DFT results

When ordered Sn₀.₂₅Si₀.₇₅C (Amm2) (+1.6% uniaxial strain along [100]) is calculated with PBE, the conduction-band effective mass is 0.30 m₀. We ran WC on ordered Mg₀.₂₅Zn₀.₇₅S₀.₅Se₀.₅ (P3m1) (at 2 GPa) and found that its conduction-band effective mass is 0.15 m₀. When ordered Mg₀.₅Zn₀.₅SnO₂ (P4/nmm) (at 1 GPa) is calculated with LDA, the conduction-band effective mass is 0.41 m₀. When InAsO₄ (P3₁21) is calculated with r2SCAN, the conduction-band effective mass is 0.38 m₀. We ran rSCAN on Al₃Ga₃P₅As (P3m1) (-0.5% biaxial strain in the (0001) plane) and found that its conduction-band effective mass is 0.32 m₀. We ran r2SCAN+rVV10 on SnBaS₂ (P2₁/c) and found that its conduction-band effective mass is 0.75 m₀. We ran PBEsol on Be₃HgS₂Se₂ (Pmm2) (+2% biaxial strain in the (010) plane, other dimensions held) and found that its conduction-band effective mass is 0.23 m₀. We ran LDA on PbZrO2Br2 (P4mm) and found that its conduction-band effective mass is 1.15 m₀. When CaAl2HfO6 (I-42m) is calculated with mBJ, the conduction-band effective mass is 1.09 m₀. When Ga4Se3S (P3m1) (+2% biaxial strain in the (0001) plane) is calculated with PBE+D3(BJ), the conduction-band effective mass is 0.11 m₀. We ran PBEsol on Sr3Zr2SnO9 (P4/mmm) and found that its conduction-band effective mass is 0.43 m₀. We ran GFN1-xTB (tight binding) on B₄SbP₃ (P4̄3m) and found that its conduction-band effective mass is 0.54 m₀. We ran revPBE+D3(BJ) on ordered ZnSe₀.₂₅S₀.₇₅ (P4̄3m) and found that its conduction-band effective mass is 0.17 m₀. We ran PBE on fresnoite (TiBa₂Si₂O₈) (remark: doubtful) and found that its conduction-band effective mass is 3.29 m₀. When ScCu2InO4 (C2/m) (-2% biaxial strain in the (001) plane) is calculated with PBE, the conduction-band effective mass is 0.52 m₀. We ran PBEsol on Al₅InN₆ (Cm) (-1.5% uniaxial strain along [100], other dimensions held) and found that its conduction-band effective mass is 0.29 m₀. When AlGaMg₃O₆ (R3m) is calculated with r2SCAN+rVV10, the conduction-band effective mass is 0.37 m₀. We ran AM05 on ordered In₀.₅Al₀.₅N (P3m1) (+0.5% biaxial strain in the (0001) plane) and found that its conduction-band effective mass is 0.14 m₀. We ran PBE on cubic WO₃ (-4.5% uniaxial strain along [001], other dimensions held) (remark: doubtful) and found that its conduction-band effective mass is 0.24 m₀. Experimentally, unstrained WO3 (P21/c) has an electron mass of 0.9 m_e (298 K, approximate value). We ran PBEsol on AlScLa₂O₆ (I4/m) (+1.6% biaxial strain in the (001) plane) and found that its conduction-band effective mass is 0.71 m₀. We ran LDA on LiSbS₂ (R3̄m) and found that its conduction-band effective mass is 0.26 m₀. We ran PBE on In₃Sc₂YN₆ (Cm) and found that its conduction-band effective mass is 0.15 m₀. When Mg5ZnO6 (P31m) (+2% biaxial strain in the (10-10) plane) is calculated with r2SCAN, the conduction-band effective mass is 0.35 m₀. When ZrSnPb₂O₆ (Fm3̄m) is calculated with PBE, the conduction-band effective mass is 0.29 m₀. We ran r2SCAN on Li2GeMoO6 (R-3) (remark: doubtful) and found that its conduction-band effective mass is 1.63 m₀. When ordered Hf₀.₇₅Zr₀.₂₅O₂ (P1) (+0.75% biaxial strain in the (001) plane) is calculated with r2SCAN, the conduction-band effective mass is 2.09 m₀. We ran LDA+U on SnHfSr₂O₆ (I4/m) and found that its conduction-band effective mass is 0.37 m₀. We ran PBE on ordered CsCl₀.₅Br₀.₅ (P4mm) (-0.5% biaxial strain in the (001) plane) and found that its conduction-band effective mass is 0.34 m₀. We ran LDA on CsCl-type KI (+1.6% biaxial strain in the (110) plane) and found that its conduction-band effective mass is 0.27 m₀. As measured, unstrained KI (phase not stated) has an electron mass of 0.536 m_e (polaron mass, at 5 K or lower, cyclotron resonance). When ordered Sn₀.₂Si₀.₈C (R3m) (-1.5% biaxial strain in the (0001) plane) is calculated with LDA, the conduction-band effective mass is 0.35 m₀. When RhMnLiO₄ (Imma) (-2% uniaxial strain along [100]) is calculated with PBEsol (remark: doubtful: the gap is so narrow that the bands may be inverted), the conduction-band effective mass is 1.02 m₀. When AlYScN₃ (Imm2) is calculated with r2SCAN+rVV10 (remark: doubtful), the conduction-band effective mass is 0.32 m₀.